[r2SCAN+rVV10] freestanding Al2O3 thin film with (001) surfaces and 4 cation layers derived from the bulk θ structure (C2/m), bare slab, Miller indices for a 11.8 × 2.9 × 5.6 Å cell (remark: this method missed its lab check; it may have no barrier to the lower form; only metastable): Δd_1,2/d_bulk (cation layers counted from the higher-vacuum-level face) = 1.4 %, Δd_2,3/d_bulk (cation layers counted from the higher-vacuum-level face) = 1.8 %, Δd_3,4/d_bulk (cation layers counted from the higher-vacuum-level face) = 4.1 %
[r2SCAN+rVV10] free-standing (100) slab of polar orthorhombic (Pca21) Hf0.5Zr0.5O2 with 6 cation layers, +3% in-plane biaxial strain, no adsorbates, polar axis along [001], Hf and Zr on alternating planes (remark: this method missed its lab check; it may have no barrier to the lower form; only metastable): interlayer relaxation between cation layers 1 and 2 relative to the bulk (numbered from the positive polar surface) = 0.6 %, interlayer relaxation between cation layers 2 and 3 relative to the bulk (numbered from the positive polar surface) = 0.7 %, interlayer relaxation between cation layers 3 and 4 relative to the bulk (numbered from the positive polar surface) = 0.7 %, interlayer relaxation between cation layers 4 and 5 relative to the bulk (numbered from the positive polar surface) = 0.4 %
[r2SCAN+rVV10] free-standing (110) slab of polar orthorhombic (Pca21) ZrO2 with 8 cation layers, c is the polar axis, 3 O exchanged for 2 N, 1× per 37 Å² on each surface (remark: not checked against measurements): cation layer 1–2 spacing change vs. bulk (layer 1 at surface, avg. of both sides) = -9.9 %, cation layer 2–3 spacing change vs. bulk (layer 1 at surface, avg. of both sides) = -1.2 %, cation layer 3–4 spacing change vs. bulk (layer 1 at surface, avg. of both sides) = 2.9 %, cation layer 4–5 spacing change vs. bulk (layer 1 at surface, avg. of both sides) = -1.2 %
[r2SCAN+rVV10] T-phase (P42/nmc) HfO2 (112) film with 8 layers of metal ions and vacuum on both sides, indexed with a = 3.6 Å, b = 3.6 Å, c = 5.2 Å, coverage of 2 H2O per 36 Å² on each surface (remark: not checked against measurements; it may have no barrier to the lower form; only metastable): cation layer 1–2 spacing change vs. bulk (layer 1 at surface, avg. of both sides) = -5.8 %, cation layer 2–3 spacing change vs. bulk (layer 1 at surface, avg. of both sides) = 4.2 %, cation layer 3–4 spacing change vs. bulk (layer 1 at surface, avg. of both sides) = -0.6 %, cation layer 4–5 spacing change vs. bulk (layer 1 at surface, avg. of both sides) = 0.8 %
[r2SCAN+rVV10] free-standing (110)-cut membrane of rutile-structured SnO2 (P42/mnm) comprising 4 cationic layers, 2×1 periodicity, each surface with 1 × (3 O swapped for 2 N) per 43 Å² cell (remark: not checked against measurements): cation layer 1–2 spacing change vs. bulk (layer 1 at surface, avg. of both sides) = 0.2 %, cation layer 2–3 spacing change vs. bulk (layer 1 at surface, avg. of both sides) = 0.2 %